## isolated Co adatom on Cu(100) covered with 0.25 ML of I
r²SCAN+rVV10 results
remark: the added element's arrangement is assumed
adatom–Cu bond length (shortest) at the most stable site: 2.45 Å
height above the topmost atom of the clean surface at the most stable adsorption site: -0.41 Å
Bader charge at the most stable site: 0.36 e
absolute value of the Hirshfeld-projected spin moment on the adatom, most stable site: 1.93 Bohr magnetons